DFT results

Q: What does r²SCAN + Boltzmann transport with a constant relaxation time give for L12 TiPt$_{3}$ (structure optimized with r2SCAN) (remark: this method missed its lab check on Hall coefficients for a constant mean free path; the mean Hall coefficient's sign depends on the scattering that is assumed; may not be converged)?
A: The low-field Hall coefficient R$_{0}$ at T = 295 K is 13.8 ×10⁻¹⁰ m³/C.

Task: estimate the r²SCAN + Boltzmann transport with a constant mean free path result for Ca1 In4 Rh1 (Pmma, No. 51) (relaxed using the r2SCAN functional, b the shortest axis and a the longest) (remark: this method missed its lab check).
Answer: ordinary Hall effect (OHE) coefficient in a weak a-axis magnetic field at 295 K (negative for electrons) 7.26 ×10⁻¹⁰ m³/C, normal Hall coefficient at 295 K (low field along b, negative for n-type conduction) 3.52 ×10⁻¹⁰ m³/C, ordinary weak-field Hall coefficient at 295 K with the field along the c axis (negative for electron-like carriers) 9.49 ×10⁻¹⁰ m³/C and low-field ordinary Hall constant at 295 K, averaged over field directions (positive if hole-like) 6.76 ×10⁻¹⁰ m³/C